Simulation summary

PBEsol predicts that Cd4SSe2Te [I-4] has a density of 5.567 g/cm³, a mean distance to the nearest neighbour of 2.598 Å, a lattice constant a of 6.122 Å, a lattice constant c of 12.21 Å and a mean distance from Cd to its 4 nearest neighbours of 2.651 Å.

r2SCAN gives Zr2Ge [I4/mcm] a density of 7.047 g/cm³, a mean distance to the nearest neighbour of 2.807 Å, a lattice constant a of 6.668 Å, a lattice constant c of 5.408 Å and a mean distance from the Ge site to its 10 nearest neighbours of 2.827 Å.